Simulation summary

TiAuIn (F-43m) (temperature: 600, bands: hse06, carriers: electrons, doping: 19) was studied in perturbation theory (r²SCAN), where its high-frequency dielectric constant ε∞ used in the AMSET calculation equals 24.7.
Within DFT-r2SCAN, Li2In3Sn3(10-10) surface (P-3m1) is found to have a γ_surf of 0.5 J/m².
Ra2Ba4Er3Pa3O18 (C2/m) was studied in DFT-HSE06 (remark: 4f levels left out), where its calculated minimum direct band gap equals 5.46 eV and its calculated band gap in the presence of spin-orbit coupling equals 5.09 eV.
Mg2Sb2Te5 (P-3m1) (temperature: 900, bands: hse06, carriers: holes, doping: 19) was studied in strained cells' stresses (r²SCAN), where its longitudinal modulus CL as entered in AMSET equals 48 GPa.
VO(OH) (R3m) was studied in DFT-HSE06, where its calculated minimum direct band gap equals 2.92 eV.
Y2Zr6N7 (Fm-3m) (spin-orbit: if heavy) was studied in anisotropic Eliashberg theory in r²SCAN, where its Tc (anisotropic Eliashberg, r2SCAN, any SOC correction included) equals 3.9 K.
Mn2Os3C (P-6m2) was studied in DFT-r2SCAN, where its bulk modulus K equals 235 GPa.
YScTi (P63/mmc) was studied in DFT-r2SCAN, where its root mean square Fermi velocity equals 1.62 10⁵ m/s, its unscreened plasma frequency along a equals 1.92 eV, its plasma energy along the b direction equals 1.92 eV and its c-axis plasma frequency equals 0.89 eV.
CoIr2Se4 (Fd-3m) was studied in DFT-r2SCAN, where its E_f equals -0.3 eV atom⁻¹.
Within DFT-r2SCAN, MgSc5Ti13N20 (P1) (wavelength: 633, thickness: 10) is found to have a minimum plasma frequency over polarization directions of 2.36 eV, a second-largest principal plasma energy ħω_p as a fraction of the largest of 0.77, a 633 nm reflectivity of 20 %, a plasmonic quality factor −ε1/ε2 at 633 nm of 0.00, a L* of 50 and a color coordinate a* of 4.
Within r²SCAN+rVV10, BiSb3I2 (C2/m) is found to have a mean atomic volume of 37 Å^3/atom.
Tl5SrTiTaSe8 (P2) was studied in DFT-HSE06, where its calculated band-gap energy equals 2.4 eV.